rhombohedral MgRh₃Ca₂ (space group R-3m, rhombohedral); r2SCAN+D3(BJ); average volume per atom 18.1 Å³ per atom